Simulation summary

V5Co8 (space group R-3m), (10-11) surface, 7.8 Å film | DFT (PBEsol) (remark: doubtful: the cells may be in different spin or electronic states, so their differences needn't come from the stated change) | magnetization M 0.15 μ_B/atom
orthorhombic Sr$_{2}$PtH$_{6}$ (space group Cmce), H$_{\mathrm{i}}$ (q = 0), 36-atom simulation cell | DFT (r2SCAN) | greatest distance moved by any host atom 0.332 Å
orthorhombic Pt$_{5}$In$_{2}$ (space group Cccm) | DFT (r2SCAN) | electronic DOS in a window of about ±0.4 eV centered on the Fermi energy 0.476 states/eV per atom
hexagonal BaRuO$_{3}$ (space group P6$_{3}$mc) | DFT (PBEsol) | electronic DOS in a window of about ±0.4 eV centered on the Fermi energy 0.575 states/eV per atom